Within DFT (PBEsol), Sc at the Σ5 (001) twist grain boundary in fcc Cu (area per solute atom of 0.64 nm²) (remark: the same calculation in r2SCAN missed its lab check; may depend strongly on the coverage) is found to have a segregation energy from a substitutional site in bulk Cu (negative if bound) (most stable site) of -0.63 eV. Within rev-vdW-DF2, F at the coincidence interface of Cu(111) with two sheets of graphene (one solute atom in 0.66 nm², cells matched 12:13 at the surfaces, in-plane twist 16.1°, graphene strains -1.5% and -1.5%) (remark: not checked against measurements; an idealized interface, with no sites tried inside the graphene) is found to have a segregation energy from a substitutional site in bulk Cu (negative if bound) (most stable site) of -1.83 eV.